RuRhP(210) surface [Pnma] by PET-MAD (on structures that it relaxed, not DFT) → MLIP activation barrier Ea for H2O dissociation from the gas phase at MLIP-optimized geometries 0.00 eV, MLIP activation barrier Ea for dissociation of adsorbed H2O at MLIP-optimized geometries 0.69 eV